Calculated properties

Within HSE06, tetragonal CdBaAsF (space group P4/nmm, no. 129) (ε = +1.5% along [001], all other strain components zero) is found to have an electron effective mass of 0.25 m₀.
monoclinic ScBr2I (space group C2/m, no. 12) (-2.4% biaxial strain parallel to (001)) was studied in r2SCAN+D3(BJ), where its electron effective mass equals 1.15 m₀.